Computed values

[RPBE on r2SCAN geometries] Ir-site Nb in amorphous Ir45Ta55, site-averaged (remark: not checked against measurements; a learned potential made the glass; some hops end in hardly any well; only 1 site gave a value; sites were chosen for an easy hop of the host's atom): activation barrier for a jump into an adjacent vacant Ir site = 0.18 eV